Simulation summary

RPBE ΔSCF on r2SCAN+rVV10 geometries gives a surface Co atom (bonded to 9 Co, and to Cl of the adsorbate; 0.1 Å above the adsorbate-free surface's top heavy atom; one of 6 alike) beside intact adsorbed TiCl4 on pristine Co(0001) (coverage 1.19 per nm²) (remark: its lab check passed, but had no case like this; its calibration, in a metal, may not carry over; about the mean of a spin-split line) an EB(Co 2p3/2) (EF = 0, calibrated to one experimental line) of 778.06 eV.